First-principles data

formula; theory; nearest-neighbor Mg distance at the lowest-energy site [Å]; vertical adatom height in the most favourable adsorption site, referenced to the clean surface's outermost atom [Å]; abs(μ_spin) on the adatom (Hirshfeld, lowest site) [Bohr magnetons]; hcp−fcc hollow-site energy difference [eV]
O adatom on Mg(0001); r2SCAN+rVV10; 1.94; -0.34; 0.00; -0.475